Relaxed structures from a DFT study of these cases:
- an N vacancy with added H near the interface of HfO2 on GaN(0001)
- an N vacancy near the interface of HfO2 on GaN(0001)

They can include metastable forms and reference structures, such as a clean host or a free molecule. Learned potentials proposed many of the starting structures, and made any amorphous part.

A periodic cell (Ga75H4Hf36N75O73), relaxed in r2SCAN:
263
Lattice="11.4785 0 0 -0.4415 11.47 0 0.3635 -0.1144 23.3649" pbc="T T T"
N 8.928 2.602 0.015
N 6.743 0.429 0.068
N 0.589 1.608 0.113
N 5.794 3.395 0.052
N 2.578 4.003 0.112
N 10.973 4.739 0.129
N 4.9 6.388 0.097
N 10.281 7.885 0.08
N 1.006 10.269 0.1
N 8.029 5.644 0.247
N 1.863 7.055 0.19
N 7.025 8.637 0.2
N 4.183 9.351 0.197
N 3.667 0.996 0.298
N 9.348 10.936 0.298
Ga 4.389 4.573 0.724
Ga 0.57 8.453 0.724
Ga 8.842 9.085 0.71
Ga 2.809 10.604 0.744
Ga 8.501 0.847 0.784
Ga 5.403 1.634 0.841
Ga 10.717 2.917 0.765
Ga 7.559 3.794 0.769
Ga 1.261 5.278 0.813
Ga 9.848 6.125 0.824
Ga 5.864 10.088 0.836
Ga 2.252 2.219 0.876
Ga 6.652 6.859 0.939
Ga 3.589 7.619 0.92
Ga -0.322 11.405 0.959
N 8.486 0.749 2.741
N 7.589 3.797 2.74
N 4.458 4.557 2.712
N 0.532 8.384 2.71
N 8.905 9.124 2.706
N 2.751 10.664 2.735
N 5.387 1.528 2.774
N 2.282 2.244 2.808
N 10.69 2.983 2.752
N 1.369 5.303 2.763
N 9.793 6.088 2.771
N 6.683 6.837 2.836
N 3.603 7.606 2.831
N 5.847 9.963 2.781
N -0.357 11.413 2.855
Ga 6.725 0.263 3.418
Ga 3.623 0.97 3.413
Ga 8.919 2.519 3.41
Ga 5.809 3.314 3.399
Ga 2.711 4.04 3.408
Ga 11.096 4.778 3.41
Ga 8.038 5.567 3.429
Ga 4.912 6.308 3.436
Ga 1.813 7.089 3.41
Ga 10.24 7.88 3.384
Ga 7.154 8.649 3.406
Ga 4.077 9.414 3.401
Ga 0.999 10.137 3.414
Ga 9.332 10.898 3.404
Ga 0.52 1.738 3.464
N 10.234 7.845 5.343
N 4.067 9.378 5.345
N 6.718 0.209 5.354
N 3.619 0.964 5.367
N 0.526 1.725 5.408
N 8.912 2.489 5.37
N 5.812 3.272 5.355
N 2.721 4.026 5.364
N 11.112 4.771 5.37
N 8.035 5.548 5.374
N 4.938 6.299 5.372
N 1.834 7.071 5.368
N 7.156 8.608 5.355
N 0.972 10.129 5.36
N 9.352 10.89 5.352
Ga 8.48 0.688 6.011
Ga 5.396 1.471 5.996
Ga 2.299 2.244 6.027
Ga 10.673 2.996 6.042
Ga 7.581 3.765 6.009
Ga 4.478 4.526 6.024
Ga 1.395 5.283 6.026
Ga 9.803 6.061 6.013
Ga 6.704 6.827 6.012
Ga 3.621 7.591 5.977
Ga 0.509 8.354 6.007
Ga 8.917 9.113 6.024
Ga 5.833 9.886 5.991
Ga 2.737 10.638 5.998
Ga 11.118 11.394 6.012
N 5.414 1.431 7.939
N 3.641 7.566 7.917
N 5.833 9.851 7.921
N 2.731 10.614 7.934
N 8.484 0.638 7.955
N 2.311 2.243 7.99
N 10.675 2.97 8.005
N 7.573 3.738 7.962
N 4.467 4.504 7.975
N 1.396 5.279 8.002
N 9.806 6.035 7.965
N 6.705 6.805 7.964
N 0.502 8.335 7.954
N 8.93 9.101 7.971
N 11.126 11.381 7.966
Ga 3.646 0.92 8.549
Ga 1.867 7.09 8.5
Ga 6.72 0.122 8.628
Ga 0.552 1.679 8.598
Ga 8.875 2.419 8.561
Ga 5.787 3.222 8.586
Ga 8.041 5.534 8.594
Ga 4.936 6.281 8.601
Ga 7.156 8.609 8.624
Ga 4.082 9.354 8.583
Ga 0.972 10.106 8.618
Ga 2.718 4.034 8.694
Ga 11.11 4.773 8.667
Ga 10.221 7.813 8.652
Ga 9.378 10.866 8.666
O 1.978 7.281 10.357
N 3.686 0.879 10.471
N 8.813 2.344 10.519
N 5.76 3.199 10.529
N 8.03 5.502 10.54
N 7.181 8.593 10.539
N 4.086 9.347 10.501
N 6.722 0.055 10.568
N 0.586 1.655 10.573
N 11.022 4.649 10.622
N 4.917 6.25 10.57
N 10.222 7.776 10.596
N 0.972 10.07 10.558
N 9.406 10.865 10.649
N 2.717 4.009 10.704
Ga 10.59 2.841 10.973
Ga 7.54 3.71 11.011
Ga 5.452 1.372 11.136
Ga 2.413 2.127 11.106
Ga 6.726 6.83 11.069
Ga 3.669 7.607 11.124
Ga 2.763 10.577 11.129
Ga 8.427 0.552 11.238
Ga 0.509 8.239 11.205
Ga 4.52 4.479 11.333
Ga 8.91 9.056 11.326
Ga 11.186 11.338 11.286
Ga 9.782 6.022 11.377
Ga 5.793 9.758 11.519
Ga 1.201 4.835 11.646
O 0.568 6.46 12.264
O 10.5 2.634 12.824
O 7.506 3.645 12.878
O 6.521 6.883 12.932
H 8.944 9.105 12.883
O 5.584 1.218 12.962
O 2.639 1.819 12.96
O 3.427 7.592 13.014
O 0.758 8.798 13.04
O 2.846 10.711 12.983
O 0.475 0.107 13.155
O 8.36 0.621 13.223
O 4.829 4.389 13.207
O 9.148 6.074 13.166
N 1.674 4.141 13.516
Hf 0.786 2.139 13.817
Hf 8.836 2.509 13.913
Hf 1.529 7.096 13.879
Hf 6.76 5.185 14.045
Hf 5.229 8.069 14.036
Hf 4.068 0.872 14.059
Hf 1.246 10.263 14.292
O 0.542 4.057 14.509
O 5.069 6.273 14.795
O 6.777 9.192 14.834
Hf 7.143 11.248 14.942
O 11.432 6.436 14.982
O 8.699 4.221 15.064
Hf 3.954 4.563 15.114
Hf 9.488 6.219 15.094
O 10.316 1.951 15.358
O 2.491 6.032 15.405
O 2.853 10.914 15.435
O 1.406 1.31 15.521
O 1.567 8.409 15.516
O 5.655 0.412 15.583
O 4.035 2.417 15.554
O 7.789 1.793 15.683
O 5.964 4.145 15.73
O 7.511 6.526 15.711
O -0.14 10.208 15.761
O 4.278 8.578 16.005
O 8.701 10.746 16.01
Hf 0.73 4.973 16.32
O 9.654 7.982 16.367
Hf 11.025 0.379 16.625
Hf 7.744 8.745 16.629
Hf 6.003 2.239 16.788
O 2.551 4.1 16.841
Hf 4.248 10.488 16.845
Hf 9.345 3.117 16.908
O 10.071 5.151 16.852
Hf 2.965 7.345 16.928
O 4.495 5.704 17.113
Hf -0.006 8.669 17.144
O 6.344 10.239 17.091
Hf 2.527 2.037 17.152
O 11.554 3.362 17.34
Hf 6.621 5.537 17.44
O 7.481 3.561 17.611
O 0.722 6.573 17.568
O 3.626 0.488 17.905
O 2.033 8.974 17.921
O 1.008 1.019 17.981
O 9.884 1.48 18.039
O 6.713 7.571 17.983
O 10.698 10.28 18.146
O 4.417 2.826 18.189
O 6.195 0.935 18.367
O 8.243 9.52 18.645
O 8.415 5.969 18.682
Hf 3.686 4.714 18.765
Hf 10.382 5.816 18.797
O 4.521 9.843 18.818
O 3.094 6.733 18.944
O 10.543 7.797 19.134
Hf 11.535 2.359 19.203
O 5.734 4.959 19.228
Hf 6.478 10.58 19.151
O 2.02 3.294 19.266
O 10.132 3.889 19.484
Hf 4.433 1.086 19.738
Hf 2.921 8.975 19.727
Hf 7.926 7.669 19.755
Hf 9.739 10.519 19.884
O 8.43 0.209 20.38
O 11.39 0.659 20.39
O 6.504 8.996 20.5
O 2.55 10.755 20.511
O 5.621 2.514 20.722
O 5.835 0.057 20.784
O 3.844 4.742 20.933
O 1.461 7.984 20.883
O 1.268 5.314 21.003
O 9.993 6.017 20.983
O 4.089 7.916 21.046
O 9.112 8.811 21.008
O 2.865 1.641 21.103
Hf 6.128 4.452 21.134
O 11.614 2.958 21.249
O 7.961 3.526 21.2
O 6.905 6.48 21.162
O 11.272 9.907 21.154
Hf 10.923 7.887 21.292
Hf 7.21 1.38 21.505
Hf 2.08 3.489 21.462
Hf 2.695 6.517 21.529
Hf 1.474 0 21.602
Hf 9.981 4.053 21.6
Hf 5.808 8.051 22.081
H 4.021 0.979 22.648
H 8.267 5.778 22.626
H 9.788 10.836 22.649
